Calculated properties

bare Rh(111), surface Rh atom (bonded to 9 Rh, and to S of the adsorbate; 0.1 Å above the adsorbate-free surface's top heavy atom; one of 2 alike) beside intact adsorbed EtSH, coverage 1.01 per nm² by r²SCAN+rVV10 (remark: at best metastable, as a reacted form is lower) => shortest bond length Rh-Rh 2.65 Å, longest bond length Rh-Rh 2.76 Å, bond length Rh-S (to the adsorbate) 2.24 Å